Simulation summary

| formula | symmetry | case | theory | remark | result |
|---|---|---|---|---|---|
| stibioclaudetite (SbAsO3) | P21/c | interstitial O, in the growth that favours it most | r2SCAN+rVV10 with HSE06 band edges | - | defect formation energy ΔHD,q (q = +2, EF = EV) -0.04 eV; defect formation energy ΔHD,q (q = +1, EF = EV) 0.43 eV; defect formation energy ΔHD,q (q = 0, EF = EV) 0.99 eV; defect formation energy ΔHD,q (q = -2, EF = EV) 6.60 eV |
| As₄BeCdSn₂ | No. 82 | arsenic vacancy defect, Δμ at the growth limit of lowest defect ΔHf | r2SCAN+rVV10 with HSE06 band edges | further charges may be stable | defect formation energy ΔHD,q (q = 0, EF = EV) 1.38 eV; defect formation energy ΔHD,q (q = -1, EF = EV) 1.68 eV |
| Cu2SiSe3 | Cc | Al on Si's site | HSE06 | - | trap level Et − Ev (0/-) 0.05 eV; trap depth Ec − Et (0/-) 1.35 eV |
| ordered Rb₀.₅Na₀.₅Li₃SiO₄ | No. 12 | (100) slab, top layer Rb, then 2 O | r2SCAN | - | isotropic part of the surface stress tensor (positive for tension) -0.2 N/m |
| wurtzite GaN | P63mc | Al on Ga's site next to interstitial Ga | r2SCAN | the host may rearrange around Al_Ga–Ga_i(+1) | pairing energy (energy cost of separating the pair) for (Al_Ga-Gaᵢ)[+] formed from Al_Ga[0] + Gaᵢ[+] 0.06 eV |
| KNaTe | No. 62 | sodium on the potassium site | r2SCAN+rVV10 with HSE06 band edges | - | number of unpaired electrons per defect of charge +1 1; number of unpaired electrons per defect of charge 0 0.00 |
| zinc-blende Ge₀.₅Si₀.₅ | - | neutral silicon vacancy defect, Si-rich regime | r2SCAN | - | defect formation enthalpy ΔHf 3.15 eV |
| lanthanum sulfide | No. 62 | sulfur self-interstitial | DD-RSH-CAM | - | trap level Et − Ev (2+/0) 0.85 eV; trap depth Ec − Et (2+/0) 1.06 eV; trap level Et − Ev (0/2-) 1.89 eV; trap depth Ec − Et (0/2-) 0.03 eV |
| Cu2Zn0.5Fe0.5GeSe4 | I-42m | random alloy | r2SCAN | - | mixing enthalpy -0.3 meV atom⁻¹; regular-solution interaction parameter -0.011 eV per shared site; total spin moment per atom 0.00 μB/atom; ρ_calc 5.51 g/cm^3; unit-cell volume increase over the Vegard value -0.1 % |
| Al₃NO₃ | No. 166 | magnesium on the aluminum site, on the 3a site, fractional coordinates 0, 0, 0 | DD-RSH-CAM | further charges may be stable | trap level Et − Ev (0/-) 1.73 eV; trap depth Ec − Et (0/-) 5.59 eV |
| C-type yttrium oxide | - | oxygen self-interstitial next to the oxygen self-interstitial | HSE06 | O_i–O_i(-4) is lower with its parts further apart | trap level Et − Ev (2-/4-) 2.87 eV; trap depth Ec − Et (2-/4-) 2.79 eV |
| L12 Fe₃Ga | - | migration of the iron vacancy, path: the easiest | r2SCAN on a learned potential's paths | - | migration barrier 1.11 eV |